First-principles data

Q: What does PBEsol give for Ba$_{2}$Pd$_{2}$SiGe$_{5}$ in Amm2?
A: The volume is 20.8 Å³ per atom.

Task: estimate the LDA (VWN) result for L12 Fe3Pt in Pm-3m (+2.4% biaxial strain in the (110) plane).
Answer: net moment 2.10 μB per atom
Experimentally, unstrained Fe3Pt (Cu3Au (L1_2) type, ordered, Pm-3m) has a saturation moment per atom of 2.2 μB (extrapolated to 0 K, magnetization).

Q: What does GFN1-xTB (tight binding) give for GaAlP$_{2}$ in Pmc2$_{1}$?
A: The volume is 21.9 Å³ per atom.

Q: What does r²SCAN+SOC give for BaLaTe2 in C2/m?
A: The volume is 38.3 Å³ per atom.

Task: estimate the HSE06+D3 result for Sr$_{2}$TeI$_{2}$ in P$\bar{3}$m1 (biaxial ε$_{∥}$ = +1%, (0001) plane).
Answer: lattice constant a 4.804 Å, lattice constant c 10.90 Å, density 4.241 g/cm³, mean distance to the nearest neighbour 3.302 Å, shortest distance from Sr to its first shell of neighbours 3.285 Å and longest distance from Sr to its first shell of neighbours 3.367 Å

Q: What does MACE-MPA-0 (machine-learned potential) give for Ti$_{3}$Ir$_{2}$NiAl$_{3}$ in P$\bar{6}$2m (biaxial ε$_{∥}$ = +4.5%, (0001) plane)?
A: The volume is 15.6 Å³ per atom.

Task: estimate the SevenNet-l3i5 (machine-learned potential) result for ZnCuP$_{2}$O$_{7}$ in P1 (remark: without LO-TO splitting).
Answer: top optical phonon 1082 cm⁻¹

Q: What does HSE06+BSE give for Mg$_{2}$H$_{2}$O$_{3}$ in P$\bar{3}$m1 (-2% strain applied along the [11$\bar{2}$0] axis)?
A: The binding energy of the lowest direct exciton is 0.618 eV, the energy of the lowest bright exciton is 5.231 eV and the refractive index at 589 nm with excitons is 1.706.

Q: What does r2SCAN give for BaAg$_{2}$GaGe in I4mm?
A: The lowest optical phonon at the zone centre (negative if imaginary) is 43.03 cm⁻¹.

Task: estimate the LAK result for GaAl$_{3}$N$_{4}$ in P$\bar{4}$3m.
Answer: volume 10.8 Å³ per atom

Task: estimate the PBEsol result for half-Heusler TiIrSb.
Answer: hole mass (harmonic mean over directions) 0.576 m_e, shear modulus (Hill average) 67.96 GPa, Young's modulus (Hill average) 180.3 GPa, elastic constant C11 254.5 GPa and elastic constant C12 132.9 GPa

Q: What does TM give for ScHf2Ir3 in P4/mmm?
A: The volume is 16.9 Å³ per atom.

Q: What does B3PW91 give for Li$_{2}$InGaSe$_{2}$Te$_{2}$ in C2?
A: The computed band gap is 2.85 eV.

Task: estimate the PET-OMat-S (machine-learned potential) result for RhPt$_{2}$Zn in Cmmm.
Answer: lowest optical phonon at the zone centre (negative if imaginary) 57.93 cm⁻¹

Q: What does HISS give for Li$_{3}$Cl$_{2}$At in Imm2 (remark: without LO-TO splitting)?
A: The top optical phonon is 382 cm⁻¹.

Q: What does r²SCAN+D3(BJ)-ATM give for Rb$_{2}$MgI$_{3}$Cl in Immm?
A: The computed band gap is 3.93 eV.

Q: What does HSE06 give for cubic BaFeO$_{3}$ in Pm$\bar{3}$m (at 1.5 GPa)?
A: The lowest optical phonon at the zone centre (negative if imaginary) is 154.2 cm⁻¹.

Task: estimate the PET-OMat-S (machine-learned potential) result for WMoIrRh in Pmmm.
Answer: shear modulus (Hill average) 155.6 GPa, Young's modulus (Hill average) 397.5 GPa, Poisson's ratio (Hill average) 0.277, longitudinal speed of sound in a polycrystal 5.624 km/s, transverse speed of sound in a polycrystal 3.122 km/s and elastic Debye temperature 420.3 K

Task: estimate the LAK result for Cu4In3AuSn4 in I-42m (remark: doubtful).
Answer: density of states within about 0.4 eV of the Fermi level 0.348 states/eV per atom

Task: estimate the mBEEF result for BaLaCd$_{2}$Zn$_{2}$ in P$\bar{3}$m1.
Answer: volume 28.4 Å³ per atom

Task: estimate the PBEsol result for Co3PdSi4 in R3 (remark: without LO-TO splitting).
Answer: top optical phonon 409 cm⁻¹

Task: estimate the r2SCAN result for CuNi$_{3}$Al$_{4}$ in Cmmm.
Answer: energy of formation -0.58 eV per atom

Task: estimate the SevenNet-l3i5 (machine-learned potential) result for TiNi$_{2}$Cu in I$\bar{4}$m2 (remark: without LO-TO splitting).
Answer: top optical phonon 286 cm⁻¹

Q: What does HSE06 give for Rh5Cu in P4/mmm (at 4 GPa)?
A: The density of states within about 0.2 eV of the Fermi level is 0.865 states/eV per atom.